Simulation summary

Ca5MgGa4 (P4/mmm); DFT (r2SCAN); orbital-resolved DOS at EF for Ca 3d (eV⁻¹ per Ca atom) 0.37; orbital-resolved DOS at EF for Ga 4s (eV⁻¹ per Ga atom) 0.040; orbital-resolved DOS at EF for Ga 4p (eV⁻¹ per Ga atom) 0.51
cubic Ca12MgAg6 (Im-3); DFT (r2SCAN); orbital-resolved DOS at EF for Ca 3d (eV⁻¹ per Ca atom) 0.76; orbital-resolved DOS at EF for Ag 4d (eV⁻¹ per Ag atom) 0.023
tetragonal YSc2Pt3 (P4/mmm); DFT (r2SCAN); orbital-resolved DOS at EF for Y 4d (eV⁻¹ per Y atom) 0.61; orbital-resolved DOS at EF for Sc 3d (eV⁻¹ per Sc atom) 0.56; orbital-resolved DOS at EF for Pt 5d (eV⁻¹ per Pt atom) 0.23
rhombohedral Bi16Te3 (R-3m); r2SCAN+rVV10; orbital-resolved DOS at EF for Bi 6s (eV⁻¹ per Bi atom) 0.007; orbital-resolved DOS at EF for Bi 6p (eV⁻¹ per Bi atom) 0.061; orbital-resolved DOS at EF for Te 5s (eV⁻¹ per Te atom) 0.011; orbital-resolved DOS at EF for Te 5p (eV⁻¹ per Te atom) 0.018
orthorhombic SrPtGa2 (Cmcm); DFT (r2SCAN); orbital-resolved DOS at EF for Sr 4d (eV⁻¹ per Sr atom) 0.44; orbital-resolved DOS at EF for Pt 5d (eV⁻¹ per Pt atom) 0.24; orbital-resolved DOS at EF for Ga 4s (eV⁻¹ per Ga atom) 0.050; orbital-resolved DOS at EF for Ga 4p (eV⁻¹ per Ga atom) 0.49
ZrV2Pd9 (R-3m); DFT (r2SCAN); orbital-resolved DOS at EF for Zr 4d (eV⁻¹ per Zr atom) 0.28; orbital-resolved DOS at EF for V 3d (eV⁻¹ per V atom) 1.81; orbital-resolved DOS at EF for Pd 4d (eV⁻¹ per Pd atom) 0.21
hexagonal Hf3Ir2PdAl3 (P-62m); DFT (r2SCAN); orbital-resolved DOS at EF for Hf 5d (eV⁻¹ per Hf atom) 0.52; orbital-resolved DOS at EF for Ir 5d (eV⁻¹ per Ir atom) 0.56; orbital-resolved DOS at EF for Pd 4d (eV⁻¹ per Pd atom) 0.13; orbital-resolved DOS at EF for Al 3p (eV⁻¹ per Al atom) 0.37
Y6SbP3Se2 (C2/m); DFT (r2SCAN); orbital-resolved DOS at EF for Y 4d (eV⁻¹ per Y atom) 0.50; orbital-resolved DOS at EF for Sb 5s (eV⁻¹ per Sb atom) 0.002; orbital-resolved DOS at EF for Sb 5p (eV⁻¹ per Sb atom) 0.12; orbital-resolved DOS at EF for P 3p (eV⁻¹ per P atom) 0.066; orbital-resolved DOS at EF for Se 4p (eV⁻¹ per Se atom) 0.074
Y4AgAl3 (P4/mmm); DFT (r2SCAN); orbital-resolved DOS at EF for Y 4d (eV⁻¹ per Y atom) 0.74; orbital-resolved DOS at EF for Ag 4d (eV⁻¹ per Ag atom) 0.12; orbital-resolved DOS at EF for Al 3p (eV⁻¹ per Al atom) 0.28
tetragonal Ni7AlSb2P2 (I4/mmm); DFT (r2SCAN); orbital-resolved DOS at EF for Ni 3d (eV⁻¹ per Ni atom) 0.24; orbital-resolved DOS at EF for Al 3p (eV⁻¹ per Al atom) 0.091; orbital-resolved DOS at EF for Sb 5s (eV⁻¹ per Sb atom) 0.060; orbital-resolved DOS at EF for Sb 5p (eV⁻¹ per Sb atom) 0.31; orbital-resolved DOS at EF for P 3p (eV⁻¹ per P atom) 0.22
CoGeON (P4/mmm); DFT (r2SCAN); orbital-resolved DOS at EF for Co 3d (eV⁻¹ per Co atom) 0.45; orbital-resolved DOS at EF for Ge 4s (eV⁻¹ per Ge atom) 0.13; orbital-resolved DOS at EF for Ge 4p (eV⁻¹ per Ge atom) 0.049; orbital-resolved DOS at EF for O 2p (eV⁻¹ per O atom) 0.078; orbital-resolved DOS at EF for N 2p (eV⁻¹ per N atom) 0.087
Rb7Au4Br (Cm); DFT (r2SCAN); orbital-resolved DOS at EF for Au 5d (eV⁻¹ per Au atom) 0.008; orbital-resolved DOS at EF for Br 4p (eV⁻¹ per Br atom) 0.050